{"compound": "slab model of the tetragonal Hf0.5Zr0.5O2 (001) surface (P42/nmc, free-standing, 6 cation layers)", "system": "indexed on a 3.6 × 3.6 × 5.2 Å cell, Hf and Zr in alternate planes, with 1 × (3 O replaced by 2 N) on each face per 26 Å² cell", "method": "one-shot HSE06 on r²SCAN+rVV10 orbitals and geometries", "remark": "not checked against measurements", "bulk energy of the parent phase with respect to monoclinic P21/c bulk [meV per cation]": 125.5}
{"compound": "polar o-phase (Pca21) HfO2 (010) film with 5 layers of metal ions and vacuum on both sides", "system": "c as the polar axis, unpassivated", "method": "r²SCAN+rVV10", "remark": "not checked against measurements", "bulk energy of the parent phase with respect to monoclinic P21/c bulk [meV per cation]": 44.8}
{"compound": "polar o-phase (Pca21) ZrO2 (111) film with 5 layers of metal ions and vacuum on both sides", "system": "c as the polar axis, uptake of 3 HCl per surface in a 46 Å² cell", "method": "r²SCAN on r²SCAN+rVV10 geometries", "remark": "not checked against measurements", "bulk energy of the parent phase with respect to monoclinic P21/c bulk [meV per cation]": 50.0}